Simulation summary

With GGA-PBEsol, we obtain for the point defect Bi(Sn) (site 2 of 2) in orthorhombic ordered Sn0.5Ge0.5O2 in Pmmm (1 in every 6 substituted) a substitutional energy of 3.44 eV.

With DFT-LDA, we obtain for rhombohedral Ca2SnBiO6 in R3 a density of states within about 0.4 eV of the Fermi energy of 0.227 states/eV per atom.

With HSE, we obtain for hexagonal TiNb2C(10-10) surface in P63/mmc (5.3 Å thick layer) (remark: doubtful: it includes the strain energy of another functional's geometry) a surface energy of 2.60 J m⁻².

With N12, we obtain for monoclinic NiCu5Al4(010) surface in Cm (8.1 Å thick layer) a density of states within about 0.2 eV of the Fermi energy of 0.407 states/eV per atom.

Calculations on a neutral H interstitial in post-perovskite NaZnF3 in Cmcm (30-atom cell) with r²SCAN yield a largest host-atom relaxation distance of 0.389 Å.

Calculations on the (101) surface of CuInSn in P42/mmc (3.6 Å film) with HSE12 (remark: doubtful: it includes the strain energy of another functional's geometry) yield a surface energy of 0.58 J m⁻².

With GGA-PBEsol, we obtain for the point defect Pd(Ag)× in tetragonal Pd6NiAg in P4/mmm (calculated in a cell of 32 atoms) a density of states within about 0.4 eV of the Fermi energy of 1.419 states/eV per atom, a spin polarization ratio near the Fermi energy of -29.00 %, a total magnetization of the cell of 8.11 μ_B and a maximum local spin moment of 0.896 μ_B.

With r²SCAN, we obtain for hexagonal CrRh2(10-10) surface in P63/mmc (9.2 Å thick layer) (remark: doubtful) a density of states within about 0.2 eV of the Fermi energy of 1.037 states/eV per atom, a spin polarization ratio near the Fermi energy of 1.54 % and a maximum local spin moment of 3.178 μ_B.